When TiVO4 [P-421m, tetragonal] (+1.5% (100) biaxial strain) is calculated with DFT (PBEsol), the unit cell dimension c is 5.872 angstrom, the mass density is 4.426 g cm⁻³, the average nearest-neighbor distance ⟨dNN⟩ is 1.904 angstrom, the shortest V nearest-neighbour distance is 1.880 angstrom, the distance from vanadium to the furthest atom in its first coordination sphere is 1.958 angstrom and the out-of-plane strain normal to (100) is -1.905 %.
We ran r2SCAN meta-GGA on Mg5ZnO6 [P31m, trigonal] (+3% (10-10) biaxial strain) and found that its unit cell dimension c is 5.234 angstrom, its mass density is 3.220 g cm⁻³, its average nearest-neighbor distance ⟨dNN⟩ is 1.983 angstrom, its shortest Mg nearest-neighbour distance is 1.978 angstrom, its distance from magnesium to the furthest atom in its first coordination sphere is 2.006 angstrom and its out-of-plane strain normal to (10-10) is -2.644 %.
When MnCo7 [P4/mmm, tetragonal] (uniaxial strain ε = +4.5% along [100]) is calculated with DFT (PBEsol), the unit cell dimension c is 6.841 angstrom, the mass density is 9.237 g cm⁻³, the average nearest-neighbor distance ⟨dNN⟩ is 2.406 angstrom, the shortest Mn nearest-neighbour distance is 2.424 angstrom, the distance from manganese to the furthest atom in its first coordination sphere is 2.500 angstrom and the mean ε_trans is -1.179 %.
We ran DFT (PBEsol) on TaWMo3P5 [P3m1] (-1.6% biaxial strain in the (10-10) plane) and found that its unit cell dimension c is 15.80 angstrom, its mass density is 9.464 g cm⁻³, its average nearest-neighbor distance ⟨dNN⟩ is 2.428 angstrom, its shortest W nearest-neighbour distance is 2.425 angstrom, its distance from tungsten to the furthest atom in its first coordination sphere is 2.442 angstrom and its out-of-plane strain normal to (10-10) is 1.436 %.